Calculated properties

detailed balance with unit sticking on optB88-vdW//rev-vdW-DF2 gives CHCOH adsorbed on Ir(211) (remark: the same calculation in rev-vdW-DF2 missed its lab check on binding energies) a log10(k_des/s⁻¹) at 200 °C of -22.2, a log10(k_des/s⁻¹) at 300 °C of -15.1 and a log10(k_des/s⁻¹) at 400 °C of -10.1.
detailed balance with unit sticking on r2SCAN+rVV10//rev-vdW-DF2 gives BF₃/Mo(110) (remark: the same calculation in rev-vdW-DF2 missed its lab check on binding energies) a log10(k_des/s⁻¹) at 200 °C of 7.1, a log10(k_des/s⁻¹) at 300 °C of 8.7 and a log10(k_des/s⁻¹) at 400 °C of 9.7.
detailed balance with unit sticking on optB88-vdW//rev-vdW-DF2 gives cyclo[CH(SiI3)CHCHCHCH] adsorbed on Si-terminated tetragonal MoSi2(112) (remark: the same calculation in rev-vdW-DF2 missed its lab check on binding energies) a log10(k_des/s⁻¹) at 200 °C of -3.2, a log10(k_des/s⁻¹) at 300 °C of 0.8 and a log10(k_des/s⁻¹) at 400 °C of 3.6.
detailed balance with unit sticking on rev-vdW-DF2 gives Ru(Me-amd)2(CO)2 adsorbed on Ru(10-11) (Me-amd: N,N'-dimethylacetamidinate) (remark: this method missed its lab check on binding energies; some starts fell apart, so it may be short-lived) a log10(k_des/s⁻¹) at 200 °C of -32.4, a log10(k_des/s⁻¹) at 300 °C of -22.3 and a log10(k_des/s⁻¹) at 400 °C of -15.3.
detailed balance with unit sticking on r2SCAN+rVV10//rev-vdW-DF2 predicts that adsorbed HN(CH₃)₂ on Si-terminated Mo₃Si(110) (remark: the same calculation in rev-vdW-DF2 missed its lab check on binding energies) has a log10(k_des/s⁻¹) at 200 °C of 4.5, a log10(k_des/s⁻¹) at 300 °C of 6.7 and a log10(k_des/s⁻¹) at 400 °C of 8.2.
detailed balance with unit sticking on rev-vdW-DF2 predicts that Al(Me-amd)(CH₃)₂/RhAl(110) (Al/Rh termination) (Me-amd: N,N'-dimethylacetamidinate) (remark: this method missed its lab check on binding energies) has a log10(k_des/s⁻¹) at 200 °C of 4.2, a log10(k_des/s⁻¹) at 300 °C of 7.1 and a log10(k_des/s⁻¹) at 400 °C of 9.2.
detailed balance with unit sticking on rev-vdW-DF2 predicts that SiI₃N(C(CH₃)(NCH₃))(CH₃) adsorbed on the mixed Ni/Si-terminated NiSi(111) surface (remark: this method missed its lab check on binding energies; a lower, chelated state may have been missed; some starts fell apart, so it may be short-lived) has a log10(k_des/s⁻¹) at 200 °C of 8.4, a log10(k_des/s⁻¹) at 300 °C of 10.5 and a log10(k_des/s⁻¹) at 400 °C of 12.0.
detailed balance with unit sticking on optB88-vdW//rev-vdW-DF2 gives HN(CH₃)₂ adsorbate on Ni-terminated δ-Ni₂Si(100) (lattice axes b < a < c) (remark: the same calculation in rev-vdW-DF2 missed its lab check on binding energies) a log10(k_des/s⁻¹) at 200 °C of 1.2, a log10(k_des/s⁻¹) at 300 °C of 3.9 and a log10(k_des/s⁻¹) at 400 °C of 5.7.
detailed balance with unit sticking on r2SCAN+rVV10//rev-vdW-DF2 predicts that Al(CH3CH(CH3)O)I2 adsorbed on Al-terminated γ-TiAl(110) (remark: the same calculation in rev-vdW-DF2 missed its lab check on binding energies; some starts fell apart, so it may be short-lived; the slab's lower magnetic state isn't used) has a log10(k_des/s⁻¹) at 200 °C of -12.5, a log10(k_des/s⁻¹) at 300 °C of -7.1 and a log10(k_des/s⁻¹) at 400 °C of -3.3.
detailed balance with unit sticking on optB88-vdW//rev-vdW-DF2 gives surface-bound SiH₃CH₃ on PtSi (011) in the b < a < c axis setting, Si-terminated (remark: the same calculation in rev-vdW-DF2 missed its lab check on binding energies) a log10(k_des/s⁻¹) at 200 °C of 11.1, a log10(k_des/s⁻¹) at 300 °C of 11.7 and a log10(k_des/s⁻¹) at 400 °C of 12.0.
detailed balance with unit sticking on r2SCAN+rVV10//rev-vdW-DF2 predicts that AlH2Cp adsorbed on Al/Co-terminated CoAl(110) (remark: the same calculation in rev-vdW-DF2 missed its lab check on binding energies; the slab's lower magnetic state isn't used) has a log10(k_des/s⁻¹) at 200 °C of -28.9, a log10(k_des/s⁻¹) at 300 °C of -20.5 and a log10(k_des/s⁻¹) at 400 °C of -14.6.
detailed balance with unit sticking on r2SCAN+rVV10//rev-vdW-DF2 predicts that adsorbed SiCl₃I on Si-terminated CoSi₂(111) (remark: the same calculation in rev-vdW-DF2 missed its lab check on binding energies) has a log10(k_des/s⁻¹) at 200 °C of 12.0, a log10(k_des/s⁻¹) at 300 °C of 12.8 and a log10(k_des/s⁻¹) at 400 °C of 13.2.
detailed balance with unit sticking on r2SCAN+rVV10//rev-vdW-DF2 predicts that the cyclo[CH₂CH₂CH₂CH₂CH₂] surface species on tungsten (110) (remark: the same calculation in rev-vdW-DF2 missed its lab check on binding energies) has a log10(k_des/s⁻¹) at 200 °C of 8.8, a log10(k_des/s⁻¹) at 300 °C of 10.0 and a log10(k_des/s⁻¹) at 400 °C of 10.8.
detailed balance with unit sticking on rev-vdW-DF2 predicts that SiBr₃I on the Si-terminated C49-TiSi₂(021) surface (a < c < b) (remark: this method missed its lab check on binding energies) has a log10(k_des/s⁻¹) at 200 °C of 10.8, a log10(k_des/s⁻¹) at 300 °C of 11.8 and a log10(k_des/s⁻¹) at 400 °C of 12.4.
detailed balance with unit sticking on r2SCAN+rVV10//rev-vdW-DF2 gives CH₃CHCH₂ on Al/Ni-terminated NiAl(110) (remark: the same calculation in rev-vdW-DF2 missed its lab check on binding energies) a log10(k_des/s⁻¹) at 200 °C of 11.7, a log10(k_des/s⁻¹) at 300 °C of 12.5 and a log10(k_des/s⁻¹) at 400 °C of 13.1.
detailed balance with unit sticking on rev-vdW-DF2 gives adsorbed CH₃NH₂ on Al-terminated Al₃Ti(110) (remark: this method missed its lab check on binding energies) a log10(k_des/s⁻¹) at 200 °C of 6.3, a log10(k_des/s⁻¹) at 300 °C of 8.0 and a log10(k_des/s⁻¹) at 400 °C of 9.2.